* CoNi3 (P-6m2, hexagonal), (11-20)-oriented surface, 7.4 Å film: HSEsol (remark: doubtful: the cells may be in different spin or electronic states, so their differences needn't come from the stated change) work function 4.30 eV
* FePtNi, (100)-oriented slab, about 8 Å thick (on the ordered crystal's own axes), with Co for the outermost Fe: HSE work function 4.61 eV